We ran HSE06 on AgCuSbO4 (Imma) and found that its calculated band gap is 1.81 eV.

We ran r2SCAN on Sc₃Zr₂Al (Cmmm, no. 65) and found that its calculated band gap is 0.00 eV.

We ran HSE06 on TlEuOs2O8 (C2/c) and found that its calculated band gap is 0.28 eV.

When LaIr₂GaSn (P4/nmm, no. 129) is calculated with HSE06, the calculated band gap is 0.00 eV.

We ran HSE06 on Bi₆Ti₃TeO₁₈ (P1, no. 1) and found that its calculated band gap is 3.75 eV.

We ran HSE06 on GdPaTe₄ (Imm2, no. 44) and found that its calculated band gap is 0.00 eV.

We ran HSE06 on BaAg2SnTeSe3 (P1) and found that its calculated band gap is 0.86 eV.

We ran HSE06 on NiMn₂N₂ (I4/mmm, no. 139) and found that its calculated band gap is 0.00 eV.

We ran r2SCAN on AgAuS₃ (P2₁/c, no. 14) and found that its calculated band gap is 1.02 eV.

When Li₁₀AuN₃ (P6̄m2, no. 187) is calculated with HSE06, the calculated band gap is 0.82 eV.

When Sr₂FeNbO₆ (Fm3̄m, no. 225) is calculated with HSE06, the calculated band gap is 3.51 eV. In experiments on it, the band gap is 2.06 eV (cubic double perovskite).

We ran HSE06 on La₆Sn₂GeTe₃ (C2/m, no. 12) and found that its calculated band gap is 0.00 eV.

When BaPtS₆ (P1̄, no. 2) is calculated with HSE06, the calculated band gap is 2.31 eV.

We ran HSE06 on Bi₂SnS₄ (C2/m, no. 12) and found that its calculated band gap is 0.77 eV. As measured, Bi2SnS4 (hexagonal) has a band gap of 0.54 eV.

When Hf₁₀Ga₆C (P3̄1m, no. 162) is calculated with r2SCAN, the calculated band gap is 0.00 eV.

We ran HSE06 on Na₃Tl₃SnO₈ (R3̄m, no. 166) and found that its calculated band gap is 2.16 eV.